Relaxed structures from a DFT study of these cases:
- an N vacancy with added H near the interface of Al2SiO5 on GaN(0001)
- an N vacancy near the interface of Al2SiO5 on GaN(0001)

They can include metastable forms and reference structures, such as a clean host or a free molecule. Learned potentials proposed many of the starting structures, and made any amorphous part.

A periodic cell (Al30Ga75H5N74O76Si15, charge +3, net moment 1 μB), relaxed in r2SCAN:
275
Lattice="11.4785 0 0 -0.4415 11.47 0 0.5053 -0.5656 23.5528" pbc="T T T"
N 3.601 0.949 0.039
N 0.484 1.696 0.037
N 10.387 7.825 0.039
N 7.286 8.64 0.036
N 8.058 5.593 0.109
N 9.424 10.89 0.051
N 4.998 6.357 0.174
Ga 8.473 0.727 0.519
Ga 5.394 1.534 0.531
Ga 10.645 2.995 0.64
Ga 7.549 3.763 0.577
Ga 5.887 9.873 0.553
Ga 2.854 10.597 0.607
Ga 2.265 2.234 0.655
Ga 4.485 4.55 0.656
Ga 1.347 5.144 0.71
Ga 9.875 6.024 0.652
Ga 6.79 6.903 0.746
Ga 0.611 8.362 0.735
Ga 9 9.099 0.705
Ga -0.297 11.406 0.7
Ga 3.777 7.666 0.757
N 8.494 0.694 2.478
N 5.419 1.469 2.489
N 7.606 3.762 2.526
N 5.859 9.895 2.511
N 2.783 10.638 2.545
N 2.312 2.234 2.575
N 10.695 2.994 2.573
N 4.511 4.524 2.589
N 1.434 5.298 2.602
N 9.842 6.057 2.585
N 6.754 6.84 2.65
N 3.643 7.6 2.641
N 0.585 8.358 2.627
N 8.981 9.114 2.617
N -0.307 11.392 2.604
Ga 6.737 0.203 3.182
Ga 3.661 0.959 3.199
Ga 0.549 1.723 3.24
Ga 8.918 2.477 3.187
Ga 5.85 3.244 3.196
Ga 8.069 5.533 3.228
Ga 4.985 6.295 3.248
Ga 7.189 8.636 3.239
Ga 4.111 9.404 3.249
Ga 9.385 10.913 3.225
Ga 2.77 4.003 3.252
Ga 11.132 4.769 3.251
Ga 1.89 7.072 3.278
Ga 10.28 7.831 3.266
Ga 1.036 10.151 3.267
N 6.744 0.191 5.13
N 3.651 0.949 5.145
N 8.946 2.474 5.127
N 5.854 3.246 5.135
N 0.563 1.71 5.174
N 2.762 4.003 5.177
N 11.164 4.768 5.17
N 8.071 5.535 5.16
N 4.971 6.306 5.171
N 1.89 7.072 5.196
N 10.291 7.841 5.188
N 7.183 8.618 5.168
N 4.1 9.374 5.174
N 1.018 10.139 5.19
N 9.395 10.904 5.157
Ga 11.597 -0.071 5.835
Ga 8.509 0.699 5.799
Ga 5.416 1.464 5.787
Ga 2.329 2.217 5.827
Ga 10.709 2.981 5.799
Ga 7.623 3.744 5.785
Ga 4.534 4.52 5.803
Ga 1.448 5.284 5.826
Ga 9.839 6.046 5.799
Ga 6.741 6.821 5.796
Ga 3.664 7.588 5.831
Ga 0.578 8.359 5.846
Ga 8.951 9.121 5.811
Ga 5.861 9.884 5.826
Ga 2.782 10.643 5.844
N 8.526 0.691 7.739
N 5.414 1.463 7.725
N 10.723 2.981 7.737
N 7.63 3.736 7.722
N 4.527 4.52 7.737
N 9.852 6.04 7.723
N 6.732 6.809 7.73
N 8.953 9.105 7.745
N 11.594 -0.083 7.783
N 2.331 2.21 7.781
N 1.456 5.29 7.756
N 3.665 7.583 7.763
N 0.589 8.371 7.782
N 5.854 9.87 7.765
N 2.782 10.627 7.789
Ga 8.072 5.536 8.318
Ga 6.751 0.196 8.352
Ga 3.672 0.932 8.413
Ga 0.548 1.702 8.401
Ga 8.963 2.475 8.38
Ga 5.853 3.251 8.357
Ga 2.772 4.014 8.394
Ga 11.171 4.763 8.365
Ga 4.97 6.296 8.404
Ga 1.907 7.076 8.407
Ga 10.29 7.829 8.355
Ga 7.189 8.586 8.385
Ga 9.382 10.872 8.425
Ga 4.097 9.344 8.46
Ga 1.021 10.156 8.464
N 8.088 5.54 10.238
N 6.756 0.208 10.273
N 8.978 2.482 10.338
N 5.848 3.263 10.294
N 11.185 4.754 10.308
N 1.906 7.079 10.342
N 10.312 7.805 10.272
N 7.185 8.563 10.322
N 3.681 0.924 10.375
N 0.536 1.693 10.361
N 2.759 4.016 10.354
N 4.959 6.273 10.351
N 4.101 9.315 10.425
N 9.354 10.848 10.395
N 1.023 10.188 10.452
Ga 9.845 6.04 10.842
Ga 5.458 1.462 10.897
Ga 2.323 2.211 10.865
Ga 7.627 3.785 10.853
Ga 1.446 5.314 10.94
Ga 6.74 6.774 10.892
Ga 0.569 8.353 10.905
Ga 5.89 9.877 10.922
Ga 11.53 -0.076 11.037
Ga 8.49 0.695 10.952
Ga 10.728 3.002 10.973
Ga 4.533 4.512 10.995
Ga 8.954 9.013 11.016
Ga 3.657 7.525 11.108
Ga 2.835 10.613 11.127
H 9.164 8.694 12.504
O 6.172 10.267 12.639
O 2.317 2.031 12.732
O 7.604 3.79 12.706
O 9.779 5.645 12.68
O 6.825 6.37 12.677
O 0.616 8.409 12.713
O 8.426 1.019 12.829
O 5.554 1.733 12.77
O 4.238 4.137 12.841
O 1.175 5.487 12.836
O 11.157 0.33 12.901
O 11.155 3.142 12.881
O 3.578 7.077 12.887
O 3.261 10.591 12.937
Al 7.2 2.204 13.401
Al 0.675 1.752 13.487
Al 3.967 2.163 13.491
Al 11.135 4.831 13.455
Al 8.188 5.404 13.491
Al 2.307 6.436 13.828
Al 9.591 0.145 13.872
Si 6.602 10.012 14.13
O 8.32 9.99 14.105
Si 0.654 8.735 14.244
Al 6.363 7.043 14.27
Si 4.4 4.657 14.394
Si 2.861 10.823 14.464
O 8.133 7.017 14.597
O 1.361 10.141 14.606
O 5.994 8.639 14.695
O 3.545 0.954 14.764
O 8.685 4.538 14.934
O 5.526 5.642 14.866
O 4.431 3.127 14.979
O 2.915 5.146 14.997
O 1.47 7.489 14.992
O 10.719 8.326 14.986
Al 8.949 8.508 14.957
O 0.916 1.642 15.132
O 7.336 2.323 15.075
O 6.66 -0.333 15.191
O 11.126 5.313 15.211
O 9.804 0.677 15.47
O 3.614 10.329 15.89
Si 9.707 4.893 16.055
Al 11.524 6.889 16.197
Al 3.935 2.087 16.375
Si 6.817 2.413 16.534
O 8.725 9.074 16.555
Al 5.285 10.981 16.631
Al 1.155 1.228 16.744
Al 2.366 4.575 16.703
O 5.516 1.401 16.769
O 9.676 6.299 16.948
O 9.924 3.637 17.046
O 0.745 10.861 17.037
Al 9.435 1 17.052
O 1.3 3.217 17.104
O 1.458 6.007 17.142
O 6.513 3.852 17.15
O 2.844 1.093 17.336
O 3.919 7.347 17.261
O 3.807 3.722 17.386
O 0.291 8.113 17.492
Al 2.74 10.799 17.451
O 7.851 1.616 17.585
O 6.645 6.815 17.721
O 6.552 10.018 17.773
Al 2.233 7.493 17.854
Si 8.143 9.58 17.915
O 11.083 1.405 18.005
Al 11.324 3.251 17.971
Si 0.522 9.61 18.04
Al 8.36 6.75 18.211
Si 5.181 7.174 18.232
O 4.322 10.891 18.226
O 9.326 -0.403 18.285
O 2.147 9.332 18.33
Al 5.284 4.004 18.366
O 8.396 8.379 18.973
O 4.757 5.68 19.088
Al 10.681 0.107 19.323
O 8.651 5.369 19.308
Al 5.48 10.135 19.253
O 11.158 10.139 19.279
Al 7.378 1.794 19.384
O 5.047 8.347 19.406
O 5.978 2.844 19.541
O 11.15 4.11 19.475
O 2.405 6.953 19.538
O 8.997 2.608 19.602
Si 9.523 4.163 19.807
O 7.098 0.085 19.959
Si 3.427 5.901 20.138
H 2.565 8.232 20.422
O 2.95 4.457 20.522
O 10.635 0.942 20.932
O 2.849 8.914 21.127
O 5.317 10.079 21.133
O 1.734 -0.353 21.307
O 1.33 2.703 21.343
O 9.45 7.263 21.346
O 8.026 9.878 21.346
O 7.478 1.988 21.354
O 9.832 3.9 21.45
O 6.292 4.464 21.392
O 0.338 5.948 21.37
O 4.102 6.61 21.449
O 6.408 7.469 21.406
Al 4.717 8.408 21.419
O 0.278 8.591 21.377
O 4.54 2.245 21.491
Al 9.283 2.151 21.539
Al 11.678 4.218 21.495
Si 6.746 10.836 21.5
Si 6.056 2.872 21.554
Al 3.075 3.164 21.65
Al 0.806 1.052 21.744
Al 8.006 8.149 21.659
Si 10.972 7.228 21.816
Si 1.469 9.593 21.782
Al 5.72 5.954 21.913
H 4.105 0.437 22.571
H 8.587 5.062 22.644
H 9.912 10.261 22.584
N 7.182 -0.313 23.268
N 9.414 1.939 23.426
N 6.268 2.756 23.448
N 4.619 8.742 23.424
N 3.204 3.498 23.514
N 11.653 4.187 23.486
N 1.565 9.543 23.531

A periodic cell (Al30Ga75H5N74O76Si15, charge +4), relaxed in HSE06:
275
Lattice="11.4785 0 0 -0.4415 11.47 0 0.5053 -0.5656 23.5528" pbc="T T T"
N 3.618 0.949 0.035
N 0.485 1.74 0.023
N 10.361 7.844 0.021
N 7.252 8.648 -0.002
N 9.423 10.917 0.044
N 8.085 5.6 0.109
N 5.045 6.358 0.135
Ga 8.469 0.754 0.51
Ga 5.405 1.554 0.528
Ga 5.93 9.905 0.507
Ga 10.609 3.001 0.638
Ga 7.549 3.784 0.574
Ga 4.505 4.565 0.649
Ga 2.878 10.61 0.618
Ga 0.117 0.01 0.695
Ga 2.288 2.209 0.657
Ga 9.881 6.039 0.663
Ga 6.842 6.93 0.718
Ga 8.915 9.129 0.654
Ga 1.3 4.938 0.758
Ga 4.027 7.743 0.798
Ga 0.36 8.631 0.809
N 8.495 0.709 2.469
N 5.42 1.481 2.485
N 7.609 3.771 2.522
N 5.852 9.909 2.491
N 2.786 10.648 2.547
N 2.313 2.241 2.574
N 10.695 3.006 2.568
N 4.514 4.536 2.58
N 1.432 5.305 2.585
N 9.847 6.069 2.589
N 6.755 6.846 2.635
N 3.649 7.611 2.613
N 0.585 8.378 2.617
N 8.984 9.126 2.588
N -0.304 11.404 2.594
Ga 6.738 0.211 3.178
Ga 3.67 0.971 3.208
Ga 0.549 1.737 3.247
Ga 8.915 2.486 3.193
Ga 5.855 3.253 3.197
Ga 8.064 5.542 3.228
Ga 7.186 8.647 3.221
Ga 9.379 10.919 3.218
Ga 2.784 4.007 3.26
Ga 11.121 4.778 3.268
Ga 4.998 6.296 3.255
Ga 1.897 7.081 3.252
Ga 10.256 7.84 3.278
Ga 4.119 9.425 3.261
Ga 1.046 10.184 3.288
N 6.742 0.194 5.124
N 3.651 0.952 5.147
N 8.945 2.478 5.127
N 5.853 3.248 5.133
N 9.394 10.909 5.148
N 0.562 1.715 5.173
N 2.762 4.008 5.176
N 11.163 4.772 5.175
N 8.07 5.538 5.157
N 4.968 6.31 5.17
N 1.889 7.079 5.168
N 10.289 7.846 5.188
N 7.182 8.622 5.155
N 4.098 9.377 5.175
N 1.019 10.144 5.195
Ga 11.592 -0.066 5.839
Ga 8.506 0.701 5.799
Ga 5.419 1.465 5.793
Ga 2.329 2.218 5.832
Ga 10.706 2.982 5.807
Ga 7.622 3.747 5.788
Ga 4.536 4.522 5.809
Ga 1.449 5.291 5.825
Ga 9.834 6.051 5.807
Ga 6.741 6.826 5.794
Ga 3.661 7.59 5.833
Ga 0.575 8.361 5.847
Ga 8.946 9.127 5.81
Ga 5.863 9.886 5.826
Ga 2.784 10.647 5.856
N 8.519 0.687 7.737
N 5.413 1.455 7.73
N 10.72 2.976 7.74
N 7.628 3.731 7.722
N 4.526 4.516 7.738
N 9.846 6.04 7.726
N 6.729 6.803 7.725
N 8.949 9.104 7.74
N 11.594 -0.086 7.781
N 2.329 2.206 7.78
N 1.454 5.291 7.753
N 3.659 7.58 7.764
N 0.582 8.367 7.78
N 5.851 9.865 7.763
N 2.78 10.622 7.795
Ga 8.067 5.53 8.32
Ga 6.749 0.187 8.364
Ga 3.67 0.928 8.419
Ga 0.547 1.697 8.403
Ga 8.958 2.467 8.384
Ga 5.852 3.245 8.358
Ga 2.769 4.009 8.392
Ga 11.166 4.761 8.362
Ga 4.968 6.292 8.405
Ga 1.899 7.077 8.412
Ga 10.28 7.83 8.364
Ga 7.187 8.579 8.382
Ga 9.379 10.872 8.419
Ga 4.098 9.34 8.466
Ga 1.018 10.15 8.47
N 8.081 5.521 10.239
N 6.753 0.19 10.292
N 8.974 2.466 10.344
N 5.845 3.25 10.294
N 2.752 4.004 10.348
N 11.178 4.745 10.303
N 1.891 7.08 10.348
N 10.293 7.801 10.284
N 7.181 8.544 10.31
N 3.678 0.914 10.381
N 0.536 1.679 10.361
N 4.956 6.262 10.354
N 4.103 9.307 10.435
N 9.355 10.849 10.377
N 1.021 10.176 10.457
Ga 9.836 6.029 10.84
Ga 5.455 1.453 10.896
Ga 2.318 2.2 10.871
Ga 7.623 3.767 10.858
Ga 1.44 5.305 10.924
Ga 6.74 6.76 10.895
Ga 0.55 8.348 10.924
Ga 5.896 9.855 10.933
Ga 11.524 -0.088 11.038
Ga 8.493 0.679 10.96
Ga 10.729 2.988 10.965
Ga 4.525 4.497 10.988
Ga 8.939 9.023 11.013
Ga 3.65 7.513 11.104
Ga 2.831 10.603 11.133
H 9.112 8.843 12.531
O 2.312 1.998 12.737
O 7.604 3.749 12.712
O 9.774 5.616 12.676
O 6.85 6.355 12.684
O 0.478 8.443 12.733
O 6.302 10.127 12.654
O 5.556 1.7 12.774
O 4.231 4.104 12.832
O 1.17 5.473 12.813
O 11.145 0.301 12.91
O 8.422 0.953 12.853
O 11.165 3.114 12.869
O 3.555 7.063 12.881
O 3.246 10.56 12.956
Al 7.204 2.161 13.409
Al 11.141 4.802 13.427
Al 0.668 1.721 13.491
Al 3.964 2.122 13.491
Al 8.193 5.361 13.493
Al 2.298 6.403 13.818
Al 9.594 0.087 13.899
Si 6.609 9.94 14.18
Al 6.364 6.999 14.277
Si 0.607 8.721 14.263
O 8.326 9.927 14.325
Si 4.388 4.622 14.377
Si 2.839 10.796 14.479
O 8.125 6.959 14.638
O 1.346 10.108 14.633
O 3.54 0.924 14.774
O 5.516 5.601 14.848
O 5.996 8.58 14.762
O 8.716 4.494 14.927
O 4.419 3.099 14.973
O 2.907 5.114 14.982
O 1.429 7.452 14.954
O 0.908 1.601 15.138
O 7.34 2.292 15.086
O 10.7 8.333 15.086
Al 8.927 8.415 15.107
O 11.165 5.251 15.183
O 6.161 11.101 15.172
O 9.815 0.64 15.488
O 3.582 10.311 15.919
Si 9.761 4.831 16.026
Al 0.07 6.845 16.193
Al 3.939 2.075 16.375
Si 6.813 2.402 16.538
Al 5.242 10.981 16.615
Al 1.17 1.222 16.749
Al 2.361 4.54 16.686
O 5.518 1.39 16.772
O 9.764 6.243 16.913
O 8.666 8.628 16.854
Al 9.445 1.046 17.044
O 9.948 3.571 17.021
O 1.301 3.18 17.119
O 1.454 5.965 17.11
O 0.789 10.837 17.105
O 6.504 3.833 17.163
O 2.852 1.091 17.344
O 3.895 7.368 17.269
O 3.805 3.712 17.381
O 0.4 8.097 17.495
Al 2.728 10.8 17.481
O 7.854 1.615 17.594
O 6.632 6.877 17.715
O 6.552 10.02 17.768
Al 2.216 7.431 17.878
O 11.075 1.382 18.023
Al 11.33 3.233 17.992
Si 8.097 9.561 18.022
Al 8.38 6.85 18.061
Si 0.553 9.585 18.103
Si 5.161 7.195 18.23
O 4.321 10.901 18.229
O 8.9 11.015 18.234
Al 5.27 4.015 18.369
O 2.165 9.357 18.486
O 4.778 5.704 19.086
O 8.692 5.475 19.226
O 8.239 8.413 19.211
Al 10.674 0.086 19.318
O 11.09 10.076 19.281
Al 5.488 10.175 19.254
Al 7.371 1.834 19.376
O 5.02 8.387 19.392
O 11.143 4.142 19.462
O 2.367 6.851 19.506
O 8.96 2.7 19.591
O 5.961 2.862 19.558
Si 9.512 4.25 19.774
O 7.109 0.114 19.93
Si 3.44 5.92 20.144
H 2.738 9.103 20.097
O 3.045 4.463 20.563
O 10.615 0.989 20.894
Al 8.062 8.222 21.126
O 2.909 9.144 21.078
O 5.39 10.087 21.12
O 1.652 -0.317 21.283
O 7.475 1.986 21.344
O 1.331 2.742 21.333
O 9.506 7.295 21.291
O 6.45 7.5 21.329
O 8.1 9.98 21.334
O 9.819 3.967 21.423
O 6.311 4.476 21.389
O 0.376 5.957 21.407
O 4.126 6.66 21.442
Al 4.751 8.425 21.379
O 0.336 8.594 21.391
O 4.551 2.235 21.508
Al 9.272 2.212 21.507
Si 6.056 2.888 21.537
Al 11.669 4.238 21.478
Si 6.787 10.89 21.488
Al 0.771 1.105 21.73
Al 3.091 3.16 21.655
Si 11.003 7.244 21.799
Si 1.473 9.65 21.772
Al 5.768 5.993 21.868
H 4.128 0.445 22.569
H 8.622 5.07 22.646
H 9.89 10.293 22.579
N 7.195 -0.282 23.256
N 9.408 1.963 23.399
N 6.278 2.771 23.44
N 4.624 8.769 23.398
N 3.22 3.477 23.52
N 11.635 4.191 23.482
N 1.577 9.597 23.52

A periodic cell (Al30Ga75H5N74O76Si15, charge +2), relaxed in HSE06:
275
Lattice="11.4785 0 0 -0.4415 11.47 0 0.5053 -0.5656 23.5528" pbc="T T T"
N 2.704 4.078 0
N 1.072 10.065 0.001
N 3.603 0.948 0.07
N 0.499 1.678 0.054
N 8.067 5.586 0.131
N 10.424 7.813 0.064
N 7.304 8.628 0.097
N 9.438 10.872 0.07
N 4.982 6.358 0.223
Ga 8.489 0.711 0.528
Ga 5.399 1.516 0.55
Ga 7.575 3.751 0.591
Ga 5.87 9.834 0.586
Ga 2.854 10.582 0.62
Ga 2.266 2.256 0.679
Ga 10.688 3.002 0.657
Ga 4.494 4.542 0.677
Ga 1.428 5.343 0.697
Ga 9.892 6.023 0.674
Ga 3.589 7.589 0.732
Ga 0.763 8.198 0.711
Ga 9.046 9.075 0.732
Ga -0.268 11.369 0.708
Ga 6.775 6.89 0.782
N 8.503 0.684 2.491
N 5.428 1.458 2.507
N 7.619 3.751 2.541
N 5.867 9.883 2.538
N 2.32 2.224 2.598
N 10.707 2.982 2.59
N 4.522 4.511 2.61
N 1.449 5.293 2.63
N 9.852 6.048 2.607
N 0.598 8.338 2.635
N 8.995 9.102 2.643
N 2.79 10.627 2.561
N -0.297 11.38 2.616
N 6.765 6.827 2.681
N 3.648 7.588 2.659
Ga 6.745 0.192 3.19
Ga 3.664 0.944 3.206
Ga 0.558 1.708 3.246
Ga 8.932 2.467 3.192
Ga 5.858 3.237 3.204
Ga 11.159 4.762 3.248
Ga 8.084 5.524 3.242
Ga 4.98 6.298 3.247
Ga 4.113 9.376 3.249
Ga 9.397 10.901 3.233
Ga 2.768 4.003 3.255
Ga 1.899 7.065 3.307
Ga 10.311 7.825 3.271
Ga 7.203 8.626 3.251
Ga 1.038 10.12 3.262
N 6.749 0.184 5.14
N 8.95 2.465 5.135
N 5.861 3.236 5.144
N 3.655 0.938 5.155
N 0.566 1.698 5.185
N 2.768 3.993 5.188
N 11.167 4.759 5.179
N 8.079 5.526 5.177
N 4.977 6.297 5.181
N 1.894 7.064 5.228
N 10.297 7.833 5.203
N 7.19 8.611 5.185
N 4.103 9.367 5.184
N 1.021 10.127 5.198
N 9.4 10.894 5.17
Ga 0.126 -0.084 5.839
Ga 8.514 0.691 5.8
Ga 5.419 1.456 5.786
Ga 2.334 2.208 5.824
Ga 10.713 2.974 5.796
Ga 7.628 3.736 5.787
Ga 4.539 4.512 5.802
Ga 1.452 5.272 5.827
Ga 9.848 6.041 5.805
Ga 6.744 6.812 5.797
Ga 3.67 7.579 5.832
Ga 8.96 9.108 5.819
Ga 5.861 9.876 5.826
Ga 2.782 10.631 5.846
Ga 0.582 8.352 5.856
N 8.524 0.686 7.741
N 5.411 1.459 7.725
N 10.722 2.972 7.738
N 7.63 3.732 7.727
N 4.528 4.512 7.74
N 9.856 6.041 7.736
N 6.734 6.804 7.736
N 11.595 -0.095 7.796
N 2.329 2.2 7.781
N 1.455 5.277 7.76
N 3.668 7.574 7.766
N 0.592 8.363 7.798
N 8.958 9.094 7.762
N 5.851 9.867 7.768
N 2.775 10.618 7.8
Ga 6.747 0.195 8.347
Ga 8.076 5.533 8.315
Ga 3.671 0.926 8.408
Ga 0.547 1.695 8.393
Ga 8.961 2.47 8.375
Ga 5.852 3.245 8.357
Ga 2.772 4.002 8.385
Ga 11.17 4.754 8.36
Ga 4.97 6.288 8.4
Ga 1.912 7.062 8.4
Ga 10.301 7.825 8.377
Ga 7.184 8.583 8.381
Ga 9.377 10.868 8.424
Ga 4.093 9.333 8.456
Ga 1.017 10.141 8.481
N 8.092 5.543 10.236
N 6.745 0.217 10.264
N 8.971 2.485 10.33
N 5.844 3.261 10.294
N 2.752 4 10.343
N 11.177 4.744 10.303
N 4.959 6.264 10.348
N 1.916 7.052 10.331
N 10.335 7.805 10.311
N 7.171 8.566 10.32
N 3.675 0.921 10.368
N 0.528 1.686 10.355
N 4.088 9.302 10.418
N 9.336 10.851 10.394
N 1.008 10.17 10.49
Ga 7.622 3.788 10.849
Ga 9.848 6.032 10.847
Ga 8.472 0.707 10.947
Ga 5.446 1.464 10.91
Ga 2.314 2.2 10.858
Ga 1.44 5.291 10.929
Ga 6.737 6.772 10.88
Ga 0.607 8.323 10.946
Ga 5.873 9.884 10.906
Ga 11.51 -0.073 11.028
Ga 10.72 2.996 10.964
Ga 4.521 4.506 10.986
Ga 8.943 9.016 11.004
Ga 3.659 7.508 11.111
Ga 2.836 10.613 11.116
H 9.099 8.671 12.492
O 6.019 10.356 12.618
O 2.287 2.038 12.724
O 7.598 3.815 12.699
O 9.781 5.652 12.688
O 6.826 6.379 12.663
O 8.391 1.064 12.815
O 5.519 1.796 12.775
O 4.179 4.152 12.829
O 1.138 5.467 12.816
O 1.007 8.216 12.765
O 11.115 0.343 12.879
O 11.13 3.135 12.873
O 3.574 7.028 12.89
O 3.273 10.65 12.912
Al 7.17 2.244 13.401
Al 0.647 1.745 13.47
Al 3.928 2.239 13.494
Al 11.122 4.812 13.462
Al 8.183 5.431 13.484
Al 2.124 6.639 13.727
Al 9.544 0.162 13.856
O 8.184 10.066 14.002
Si 6.496 10.061 14.085
Al 6.34 7.048 14.247
Si 0.602 8.827 14.204
Si 4.274 4.764 14.354
Si 2.872 10.875 14.429
O 10.547 8.804 14.54
O 1.378 10.198 14.527
O 8.117 7.042 14.581
O 5.948 8.65 14.607
O 3.55 0.996 14.755
O 5.474 5.663 14.824
Al 8.86 8.607 14.832
O 8.69 4.539 14.909
O 4.257 3.23 14.994
O 2.824 5.298 14.977
O 0.874 1.622 15.112
O 7.26 2.335 15.081
O 1.228 7.531 15.068
O 6.565 -0.33 15.192
O 11.144 5.265 15.239
O 9.745 0.702 15.451
O 3.583 10.342 15.858
Si 9.711 4.822 16.042
Al 11.55 6.777 16.347
Al 3.888 2.119 16.377
O 8.611 9.142 16.434
Si 6.776 2.402 16.552
Al 5.232 10.981 16.648
Al 1.136 1.179 16.703
Al 2.384 4.615 16.664
O 5.462 1.408 16.795
Al 9.429 1.062 17.036
O 1.3 3.279 17.024
O 9.918 3.525 16.984
O 9.72 6.196 16.969
O 0.76 10.829 16.986
O 6.483 3.842 17.157
O 1.525 6.084 17.212
O 4.115 7.285 17.248
O 2.812 1.081 17.317
O 11.305 8.204 17.331
O 3.785 3.749 17.424
Al 2.669 10.755 17.394
O 7.821 1.615 17.593
O 6.763 6.757 17.782
Si 8.144 9.607 17.845
O 6.54 10.055 17.789
Al 11.347 3.228 17.923
Al 2.5 7.437 17.866
Si 0.415 9.539 17.921
O 11.125 1.393 17.968
O 2.045 9.151 18.102
O 9.352 -0.385 18.241
O 4.243 10.795 18.224
Al 8.467 6.745 18.251
Si 5.319 7.127 18.294
Al 5.279 3.977 18.391
O 8.483 8.415 18.878
O 4.837 5.657 19.136
O 11.234 10.165 19.231
Al 10.711 0.097 19.295
O 8.733 5.366 19.349
Al 5.468 10.122 19.263
Al 7.384 1.796 19.412
O 11.175 4.087 19.408
O 5.116 8.319 19.419
O 2.515 6.93 19.542
O 9.017 2.594 19.602
O 5.983 2.833 19.557
Si 9.588 4.136 19.812
O 7.08 0.086 19.99
Si 3.507 5.874 20.177
H 2.589 8.211 20.459
O 3.012 4.442 20.553
O 10.666 0.927 20.913
O 2.863 8.907 21.134
O 5.309 10.063 21.143
O 1.742 -0.376 21.338
O 7.504 2.001 21.366
O 1.354 2.706 21.381
O 9.9 3.859 21.447
O 6.298 4.457 21.429
O 0.315 5.929 21.365
O 9.458 7.293 21.379
O 0.301 8.567 21.381
O 8.009 9.853 21.357
Al 9.316 2.128 21.548
O 4.566 2.241 21.529
O 4.139 6.603 21.484
O 6.427 7.46 21.462
Al 4.736 8.4 21.496
Si 6.737 10.815 21.52
Si 6.079 2.867 21.609
Al 11.711 4.212 21.605
Al 3.104 3.164 21.703
Al 0.827 1.041 21.761
Si 10.98 7.221 21.849
Al 8.012 8.145 21.752
Si 1.478 9.572 21.816
Al 5.745 5.946 21.978
H 4.105 0.438 22.605
H 9.929 10.236 22.606
H 8.593 5.063 22.668
N 7.186 -0.33 23.282
N 9.443 1.927 23.437
N 6.29 2.742 23.477
N 11.699 4.2 23.543
N 4.617 8.71 23.464
